Task: estimate the DFT-r2SCAN result for Bi3S4 (R-3m, rhombohedral).
Answer: rms electron velocity at the Fermi level 5.34 10⁵ m/s, plasma energy along the a direction 3.47 eV, plasma frequency ωp along b 3.47 eV and plasma frequency along the c axis 0.69 eV

Task: estimate the Boltzmann equation in PET-MAD, on a structure that the potential relaxed and DFT didn't result for BeSi2S (R3m) (temperature: 300, grain: 20).
Answer: κl,avg (grain size 20 nm, 300 K, MLIP-BTE) 9.11 W/m·K

Q: What does DFT-r2SCAN give for Li4LuSc3C2O4 (C2/m)?
A: The computed Eg is 0.82 eV.

Q: What does DFT-r2SCAN give for NaMg5CdInO8 (Pm, monoclinic)?
A: The volume is 13.2 Å3/atom.

Q: What does r²SCAN with independent particles and HSE06's gap give for InGaSeS (P6_3mc, hexagonal)?
A: The polarization anisotropy of the absorption onset is 1.36 eV, the electronic contribution to the relative permittivity at the independent-particle level is 7.01, the theoretical maximum solar cell efficiency for a film 500 nm thick is 21.9 % and the α(589 nm) is 1.54 per μm.

Task: estimate the r²SCAN+U result for CsTlTi4V6O24 (P21).
Answer: total magnetic moment per atom 0.00 μB per atom

Task: estimate the phonons alone in r²SCAN, at 300 K result for Hf2TiInB4 (P-6m2).
Answer: electron mean free path λ at room temperature (r2SCAN) 11.0 nm

Task: estimate the DFT-r2SCAN result for Sr2AuSb (Fm-3m, cubic).
Answer: bulk modulus B0 41 GPa

Q: What does r²SCAN+rVV10 give for Li7MgCu4Ge3Si (P-43m, cubic)?
A: The computed Eg is 0.00 eV.

Q: What does DFT-HSE06 give for tungsten diarsenide (C2/m, monoclinic) (NSP calculation)?
A: The enthalpy of formation is -0.10 eV/atom.

Task: estimate the r²SCAN+D4 result for Tm2ZnO2Cl4 (P-3m1, trigonal) (temperature: 300).
Answer: κ_lat along the highest-conductivity axis (T = 300 K, r2SCAN+rVV10) 7.8 W/m·K, average lattice thermal conductivity κL at room temperature without isotope scattering (Boltzmann transport equation, r2SCAN) 5.30 W/m·K, τ_4ph⁻¹/τ_tot⁻¹ for heat-carrying modes (r2SCAN-BTE, T = 300 K) 12.0 % and phonon mean free path at which the normalized cumulative κL reaches 0.5 (BTE with r2SCAN, T = 300 K) 30.1 nm

Task: estimate the DFT-r2SCAN result for the Li4ZnGa2(041) surface (Cmcm, orthorhombic).
Answer: surface energy 0.76 J m⁻²